- tetragonal CsLiZn2Te3 in P4_2/mmc, (212) facet: r²SCAN+rVV10 (remark: perhaps lowered by a distortion) surface formation energy 0.29 J m-2